First-principles data

## SiH2Cl2 adsorbate on the (110) face of fluorinated rutile GeO2, 5.6 terminal F/nm² and 5.6 bridging F/nm², coverage 0.93 per nm², intact
r2SCAN+rVV10 results
remark: at best metastable, as a reacted form is lower in r2SCAN+rVV10
closest-contact distance between adsorbate Cl and surface F atoms not bonded to each other: 3.23 Å
largest Si-Cl bond length change upon adsorption: 0.005 Å
largest Si-H bond length change upon adsorption: -0.002 Å